Relaxed structures from a DFT study of Sn on Zn's site at the perfect basal screw dislocation in ZnO (P63mc)

They can include metastable forms and reference structures, such as a clean host or a free molecule. Learned potentials proposed many of the starting structures, and made any amorphous part.

The defect in the perfect supercell (O288SnZn287), relaxed in r2SCAN:
576
Lattice="16.8108 -15.6338 0 16.8108 15.6338 0 0 0 12.941" pbc="T T T"
O 18.679 -13.875 0
Zn 14.925 -13.013 0
O 14.951 -11.051 0
O 20.529 -11.099 0
Zn 13.079 -10.425 0
Zn 18.678 -10.417 0
O 13.087 -8.452 0
O 18.677 -8.455 0
O 24.269 -8.452 -0.001
Zn 9.359 -7.834 0
Zn 14.954 -7.824 0
Zn 20.543 -7.811 -0.001
O 9.358 -5.856 0
O 26.137 -5.851 0
O 14.955 -5.848 0.001
O 20.543 -5.84 0
Zn 7.496 -5.234 0
Zn 13.089 -5.219 0.001
Zn 18.678 -5.203 0
Zn 24.27 -5.219 0
O 7.484 -3.254 -0.001
O 29.871 -3.251 0
O 13.085 -3.242 0
O 18.678 -3.228 0
O 24.271 -3.242 0
Zn 3.854 -2.682 0
Zn 9.361 -2.624 0
Zn 14.95 -2.604 0
Zn 20.544 -2.6 0
Zn 26.137 -2.619 0
O 3.85 -0.594 0
O 9.356 -0.646 0
O 14.95 -0.626 0
O 20.545 -0.622 0
O 26.147 -0.641 0
O 31.756 -0.643 0
Sn 1.87 -0.308 0
Zn 7.502 -0.011 0
Zn 13.081 -0.008 0
Zn 18.68 0.01 0
Zn 24.279 -0.008 0
Zn 29.857 -0.015 0
O 7.465 1.962 -0.001
O 13.072 1.971 -0.001
O 18.679 1.992 0
O 24.287 1.971 0
O 29.888 1.958 -0.001
Zn 3.758 2.578 -0.001
Zn 9.34 2.593 -0.001
Zn 14.938 2.601 0
Zn 20.545 2.619 0
Zn 26.155 2.592 0
O 9.329 4.568 0
O 14.934 4.583 0
O 20.543 4.606 0
O 26.162 4.57 0
Zn 7.468 5.21 0
Zn 13.06 5.195 0
Zn 18.68 5.241 0
Zn 24.296 5.196 0
O 13.059 7.175 0
O 24.298 7.176 0
O 18.681 7.256 0
Zn 9.326 7.806 -0.001
Zn 14.919 7.795 0
Zn 20.59 7.785 0
O 14.927 9.779 0
O 20.566 9.818 0
Zn 18.681 10.099 0
Zn 13.047 10.402 0
Zn 14.912 13.01 0
O 18.682 13.08 0
O 15.87 -13.657 1.614
Zn 17.735 -13.055 1.634
O 12.154 -11.065 1.617
O 17.755 -11.098 1.605
Zn 15.888 -10.429 1.619
Zn 21.473 -10.43 1.611
O 10.289 -8.46 1.618
O 15.888 -8.458 1.617
O 21.469 -8.458 1.612
Zn 12.154 -7.825 1.618
Zn 17.748 -7.81 1.617
Zn 23.337 -7.823 1.617
O 6.558 -5.856 1.619
O 12.157 -5.849 1.618
O 17.749 -5.839 1.617
O 23.338 -5.847 1.617
Zn 10.291 -5.227 1.619
Zn 15.882 -5.209 1.617
Zn 21.474 -5.21 1.619
Zn 27.066 -5.227 1.619
O 4.692 -3.252 1.635
O 10.285 -3.249 1.618
O 15.882 -3.233 1.617
O 21.474 -3.233 1.617
O 27.07 -3.249 1.618
Zn 6.582 -2.632 1.628
Zn 12.154 -2.617 1.618
Zn 17.747 -2.599 1.618
Zn 23.341 -2.609 1.617
Zn 28.932 -2.626 1.621
O 6.576 -0.653 1.623
O 12.151 -0.639 1.618
O 17.748 -0.621 1.616
O 23.344 -0.631 1.617
O 28.948 -0.647 1.62
Zn 10.287 -0.014 1.619
Zn 15.881 0.004 1.618
Zn 21.479 0.004 1.616
Zn 27.074 -0.015 1.619
O 4.669 1.977 1.626
O 10.268 1.963 1.617
O 15.879 1.985 1.617
O 21.481 1.985 1.614
O 27.089 1.962 1.617
Zn 6.554 2.61 1.619
Zn 12.137 2.593 1.618
Zn 17.745 2.619 1.615
Zn 23.353 2.597 1.617
Zn 28.951 2.594 1.619
O 6.528 4.577 1.615
O 12.129 4.571 1.618
O 17.745 4.606 1.611
O 23.357 4.578 1.618
Zn 10.261 5.197 1.618
Zn 15.865 5.199 1.619
Zn 21.493 5.2 1.622
Zn 27.095 5.197 1.618
O 10.257 7.174 1.617
O 15.864 7.188 1.62
O 21.496 7.188 1.622
Zn 12.122 7.798 1.619
Zn 23.376 7.796 1.622
O 12.126 9.777 1.619
O 17.732 9.817 1.63
Zn 15.831 10.393 1.625
Zn 21.515 10.394 1.647
O 15.849 12.381 1.621
O 0.875 -0.595 1.712
Zn 4.765 0.026 1.701
Zn 32.566 0.026 1.653
Zn 17.721 7.784 1.65
Zn 17.685 12.95 1.713
O 18.686 -13.656 3.24
Zn 14.934 -13.023 3.248
O 14.954 -11.056 3.235
O 20.543 -11.05 3.235
Zn 13.082 -10.429 3.235
Zn 18.674 -10.428 3.23
O 13.087 -8.455 3.234
O 18.674 -8.457 3.23
O 24.267 -8.455 3.234
Zn 9.359 -7.836 3.237
Zn 14.953 -7.821 3.233
Zn 20.542 -7.821 3.232
O 9.359 -5.857 3.237
O 26.136 -5.853 3.235
O 14.954 -5.846 3.234
O 20.543 -5.846 3.234
Zn 7.496 -5.236 3.243
Zn 13.088 -5.219 3.236
Zn 18.68 -5.207 3.235
Zn 24.27 -5.219 3.235
O 7.491 -3.257 3.244
O 29.864 -3.257 3.238
O 13.085 -3.242 3.235
O 18.678 -3.231 3.234
O 24.271 -3.242 3.234
Zn 9.362 -2.625 3.239
Zn 14.95 -2.607 3.235
Zn 20.544 -2.601 3.234
Zn 26.137 -2.619 3.236
O 3.733 -0.643 3.229
O 9.358 -0.647 3.239
O 14.95 -0.629 3.234
O 20.545 -0.623 3.233
O 26.145 -0.641 3.235
Zn 13.081 -0.009 3.236
Zn 18.679 0.006 3.233
Zn 24.277 -0.009 3.235
Zn 29.85 -0.013 3.25
O 7.467 1.961 3.235
O 13.072 1.969 3.235
O 18.677 1.987 3.231
O 24.285 1.969 3.234
O 29.889 1.961 3.235
Zn 9.34 2.593 3.236
Zn 14.939 2.597 3.236
Zn 20.549 2.602 3.235
Zn 26.154 2.591 3.235
O 9.327 4.569 3.235
O 14.935 4.578 3.235
O 20.55 4.584 3.236
O 26.162 4.569 3.235
Zn 7.463 5.205 3.237
Zn 13.062 5.194 3.236
Zn 18.682 5.199 3.241
Zn 24.296 5.194 3.238
O 13.058 7.173 3.236
O 18.683 7.188 3.241
O 24.299 7.174 3.239
Zn 9.324 7.803 3.235
Zn 14.92 7.794 3.245
Zn 20.558 7.793 3.245
O 14.925 9.776 3.242
O 20.553 9.778 3.239
Zn 13.049 10.397 3.241
Zn 3.751 -2.625 3.251
O 31.726 -0.656 3.259
Zn 1.896 0.026 3.346
Zn 7.505 -0.014 3.252
Zn 3.746 2.621 3.25
Zn 18.693 10.391 3.268
O 18.691 12.379 3.251
Zn 14.907 13 3.257
O 15.881 -13.673 4.851
Zn 17.738 -13.019 4.864
O 12.154 -11.065 4.852
O 17.747 -11.054 4.852
Zn 15.878 -10.419 4.857
Zn 21.478 -10.421 4.856
O 10.29 -8.461 4.854
O 15.882 -8.448 4.853
O 21.471 -8.449 4.852
Zn 12.156 -7.828 4.853
Zn 17.749 -7.817 4.851
Zn 23.339 -7.821 4.853
O 6.549 -5.858 4.854
O 12.157 -5.851 4.854
O 17.75 -5.842 4.852
O 23.339 -5.846 4.852
Zn 10.291 -5.229 4.855
Zn 15.884 -5.213 4.852
Zn 21.473 -5.213 4.851
Zn 27.065 -5.229 4.854
O 4.682 -3.254 4.855
O 10.289 -3.251 4.856
O 27.067 -3.251 4.854
O 15.882 -3.235 4.851
O 21.472 -3.235 4.851
Zn 6.556 -2.629 4.857
Zn 12.155 -2.617 4.854
Zn 17.748 -2.603 4.852
Zn 23.34 -2.612 4.852
Zn 28.93 -2.628 4.859
O 0.915 -0.658 4.872
O 28.934 -0.651 4.86
O 6.542 -0.649 4.851
O 12.151 -0.639 4.854
O 17.749 -0.625 4.851
O 23.344 -0.634 4.851
Zn 4.685 -0.017 4.868
Zn 10.287 -0.014 4.858
Zn 15.881 -0.004 4.853
Zn 21.478 -0.004 4.852
Zn 27.067 -0.014 4.856
Zn 32.668 -0.012 4.867
O 4.668 1.956 4.853
O 10.269 1.963 4.853
O 15.875 1.976 4.852
O 21.482 1.975 4.851
O 27.087 1.963 4.853
Zn 6.539 2.595 4.854
Zn 12.137 2.592 4.853
Zn 17.743 2.598 4.853
Zn 23.352 2.593 4.852
Zn 28.951 2.594 4.855
O 6.528 4.568 4.852
O 12.129 4.569 4.853
O 17.742 4.58 4.853
O 23.357 4.572 4.853
Zn 10.261 5.195 4.853
Zn 15.87 5.194 4.855
Zn 21.491 5.194 4.856
Zn 27.096 5.196 4.854
O 10.256 7.172 4.852
O 15.87 7.176 4.854
O 21.493 7.175 4.855
Zn 12.121 7.795 4.855
Zn 17.736 7.792 4.863
Zn 23.364 7.795 4.856
O 12.123 9.774 4.856
O 17.735 9.775 4.857
Zn 15.863 10.394 4.859
Zn 21.498 10.398 4.862
O 15.872 12.376 4.854
Zn 17.733 12.997 4.876
O 18.679 -13.673 6.47
Zn 14.94 -13.038 6.47
O 14.951 -11.065 6.471
O 20.543 -11.063 6.47
Zn 13.082 -10.432 6.471
Zn 18.681 -10.418 6.471
O 13.088 -8.457 6.471
O 24.267 -8.458 6.47
O 18.678 -8.447 6.47
Zn 9.356 -7.836 6.471
Zn 14.951 -7.817 6.47
Zn 20.544 -7.813 6.47
O 9.354 -5.857 6.471
O 26.134 -5.855 6.471
O 14.955 -5.842 6.471
O 20.544 -5.839 6.471
Zn 7.49 -5.234 6.471
Zn 13.088 -5.219 6.471
Zn 18.677 -5.21 6.471
Zn 24.268 -5.219 6.471
O 7.486 -3.255 6.47
O 29.874 -3.257 6.471
O 13.086 -3.242 6.471
O 18.677 -3.232 6.471
O 24.268 -3.242 6.471
Zn 3.745 -2.632 6.47
Zn 9.355 -2.624 6.47
Zn 14.953 -2.611 6.471
Zn 20.544 -2.608 6.471
Zn 26.134 -2.62 6.471
O 3.73 -0.651 6.471
O 31.737 -0.654 6.471
O 9.345 -0.646 6.471
O 14.951 -0.632 6.471
O 20.547 -0.629 6.471
O 26.138 -0.643 6.471
Zn 1.868 -0.011 6.471
Zn 7.483 -0.018 6.47
Zn 13.084 -0.01 6.471
Zn 18.68 -0.002 6.471
Zn 24.273 -0.01 6.471
Zn 29.869 -0.017 6.471
O 7.467 1.958 6.47
O 13.072 1.968 6.47
O 18.678 1.978 6.47
O 24.284 1.968 6.47
O 29.889 1.96 6.47
Zn 3.737 2.6 6.47
Zn 9.337 2.591 6.47
Zn 14.939 2.594 6.47
Zn 20.548 2.596 6.47
Zn 26.152 2.592 6.47
O 9.327 4.567 6.47
O 14.934 4.574 6.471
O 20.55 4.576 6.471
O 26.162 4.569 6.471
Zn 7.462 5.2 6.47
Zn 13.064 5.193 6.471
Zn 18.681 5.193 6.471
Zn 24.295 5.194 6.471
O 13.062 7.172 6.47
O 18.684 7.175 6.471
O 24.298 7.173 6.471
Zn 9.323 7.802 6.47
Zn 14.927 7.793 6.47
Zn 20.555 7.793 6.471
O 14.927 9.773 6.471
O 20.55 9.775 6.471
Zn 13.056 10.398 6.471
Zn 18.682 10.39 6.471
O 18.688 12.371 6.47
Zn 14.925 13.002 6.471
O 15.881 -13.673 8.089
Zn 17.738 -13.019 8.075
O 12.154 -11.065 8.089
O 17.747 -11.054 8.089
Zn 15.878 -10.419 8.085
Zn 21.478 -10.421 8.085
O 10.29 -8.461 8.087
O 15.883 -8.448 8.088
O 21.471 -8.449 8.088
Zn 12.156 -7.828 8.088
Zn 17.749 -7.817 8.09
Zn 23.339 -7.821 8.087
O 6.549 -5.858 8.088
O 12.157 -5.851 8.088
O 17.75 -5.842 8.09
O 23.339 -5.846 8.089
Zn 10.291 -5.229 8.086
Zn 15.884 -5.213 8.09
Zn 21.473 -5.213 8.091
Zn 27.065 -5.229 8.087
O 4.682 -3.254 8.085
O 10.289 -3.251 8.085
O 27.067 -3.251 8.087
O 15.882 -3.235 8.09
O 21.472 -3.235 8.091
Zn 6.556 -2.629 8.083
Zn 12.155 -2.617 8.087
Zn 17.748 -2.603 8.09
Zn 23.34 -2.612 8.09
Zn 28.93 -2.628 8.082
O 0.915 -0.658 8.07
O 28.934 -0.651 8.082
O 6.542 -0.649 8.089
O 12.151 -0.639 8.087
O 17.749 -0.625 8.091
O 23.344 -0.634 8.09
Zn 4.685 -0.017 8.073
Zn 10.287 -0.014 8.083
Zn 15.881 -0.004 8.089
Zn 21.478 -0.004 8.089
Zn 27.067 -0.014 8.086
Zn 32.668 -0.012 8.075
O 4.668 1.956 8.086
O 10.269 1.963 8.087
O 15.875 1.976 8.088
O 21.482 1.975 8.089
O 27.087 1.963 8.088
Zn 6.539 2.595 8.085
Zn 12.138 2.592 8.087
Zn 17.743 2.598 8.088
Zn 23.352 2.593 8.088
Zn 28.951 2.594 8.085
O 6.528 4.568 8.088
O 12.129 4.569 8.088
O 17.742 4.58 8.089
O 23.357 4.572 8.088
Zn 10.261 5.195 8.088
Zn 15.87 5.194 8.087
Zn 21.491 5.194 8.085
Zn 27.096 5.196 8.088
O 10.256 7.172 8.088
O 15.87 7.176 8.087
O 21.493 7.175 8.086
Zn 12.121 7.795 8.085
Zn 17.736 7.792 8.078
Zn 23.364 7.795 8.085
O 12.123 9.774 8.086
O 17.735 9.775 8.085
Zn 15.863 10.394 8.082
Zn 21.498 10.398 8.079
O 15.872 12.376 8.088
Zn 17.733 12.997 8.065
Zn 1.896 0.026 9.595
O 18.686 -13.656 9.7
Zn 14.934 -13.023 9.692
O 14.954 -11.056 9.706
O 20.543 -11.05 9.706
Zn 13.082 -10.429 9.707
Zn 18.674 -10.428 9.712
O 13.087 -8.455 9.707
O 18.674 -8.457 9.71
O 24.267 -8.455 9.705
Zn 9.359 -7.836 9.704
Zn 14.953 -7.821 9.708
Zn 20.542 -7.821 9.708
O 9.359 -5.857 9.705
O 26.136 -5.853 9.706
O 14.954 -5.846 9.708
O 20.543 -5.846 9.708
Zn 7.496 -5.236 9.698
Zn 13.088 -5.219 9.706
Zn 18.68 -5.207 9.707
Zn 24.27 -5.219 9.707
O 7.491 -3.257 9.696
O 29.864 -3.257 9.703
O 13.085 -3.242 9.706
O 18.678 -3.231 9.708
O 24.271 -3.242 9.707
Zn 3.752 -2.625 9.689
Zn 9.363 -2.625 9.701
Zn 14.95 -2.607 9.707
Zn 20.544 -2.601 9.708
Zn 26.137 -2.619 9.705
O 31.726 -0.655 9.683
O 3.733 -0.643 9.712
O 9.358 -0.647 9.702
O 14.95 -0.629 9.708
O 20.545 -0.623 9.709
O 26.145 -0.641 9.707
Zn 7.505 -0.014 9.688
Zn 13.081 -0.009 9.706
Zn 18.679 0.006 9.709
Zn 24.277 -0.009 9.707
Zn 29.85 -0.013 9.692
O 7.467 1.96 9.704
O 13.072 1.969 9.706
O 18.677 1.987 9.71
O 24.285 1.969 9.707
O 29.889 1.961 9.705
Zn 3.746 2.621 9.689
Zn 9.34 2.593 9.703
Zn 14.939 2.597 9.705
Zn 20.549 2.602 9.706
Zn 26.154 2.592 9.705
O 9.327 4.569 9.706
O 14.935 4.578 9.706
O 20.55 4.584 9.706
O 26.162 4.569 9.706
Zn 7.462 5.205 9.703
Zn 13.062 5.194 9.705
Zn 18.682 5.199 9.701
Zn 24.296 5.194 9.704
O 13.058 7.173 9.705
O 18.683 7.188 9.7
O 24.299 7.174 9.702
Zn 9.324 7.803 9.705
Zn 14.92 7.794 9.695
Zn 20.558 7.793 9.696
O 14.925 9.776 9.7
O 20.553 9.778 9.702
Zn 13.049 10.397 9.701
Zn 18.693 10.392 9.674
O 18.691 12.379 9.689
Zn 14.907 13 9.684
O 0.875 -0.595 11.229
Zn 4.765 0.026 11.24
Zn 17.685 12.95 11.228
O 15.87 -13.657 11.326
Zn 17.735 -13.055 11.306
O 12.154 -11.065 11.324
O 17.755 -11.098 11.337
Zn 15.888 -10.43 11.323
Zn 21.473 -10.43 11.329
O 10.289 -8.46 11.323
O 15.888 -8.458 11.324
O 21.469 -8.459 11.328
Zn 12.154 -7.825 11.323
Zn 17.748 -7.81 11.323
Zn 23.337 -7.823 11.323
O 6.558 -5.856 11.322
O 12.157 -5.849 11.324
O 17.749 -5.839 11.325
O 23.338 -5.847 11.324
Zn 10.291 -5.227 11.323
Zn 15.882 -5.21 11.325
Zn 21.474 -5.21 11.323
Zn 27.066 -5.227 11.323
O 4.692 -3.252 11.305
O 10.285 -3.249 11.322
O 15.882 -3.233 11.325
O 21.474 -3.233 11.325
O 27.07 -3.249 11.324
Zn 6.582 -2.632 11.312
Zn 12.154 -2.617 11.323
Zn 17.747 -2.599 11.324
Zn 23.34 -2.609 11.324
Zn 28.932 -2.626 11.321
O 6.576 -0.653 11.318
O 12.151 -0.639 11.324
O 17.748 -0.621 11.325
O 23.344 -0.631 11.325
O 28.948 -0.647 11.322
Zn 10.287 -0.014 11.322
Zn 15.881 0.004 11.324
Zn 21.479 0.004 11.326
Zn 27.074 -0.015 11.323
Zn 32.566 0.026 11.289
O 4.669 1.977 11.313
O 10.268 1.963 11.322
O 15.879 1.985 11.324
O 21.481 1.985 11.327
O 27.089 1.962 11.323
Zn 6.554 2.61 11.32
Zn 12.137 2.592 11.322
Zn 17.745 2.619 11.326
Zn 23.353 2.597 11.323
Zn 28.951 2.594 11.322
O 6.528 4.577 11.326
O 12.129 4.571 11.323
O 17.745 4.606 11.33
O 23.357 4.578 11.324
Zn 10.261 5.197 11.322
Zn 15.865 5.199 11.322
Zn 21.493 5.2 11.319
Zn 27.095 5.197 11.323
O 10.257 7.174 11.323
O 15.864 7.188 11.321
O 21.496 7.188 11.319
Zn 12.122 7.798 11.322
Zn 17.721 7.784 11.291
Zn 23.376 7.795 11.319
O 12.126 9.777 11.323
O 17.732 9.817 11.312
Zn 15.831 10.393 11.317
Zn 21.515 10.394 11.294
O 15.85 12.381 11.321
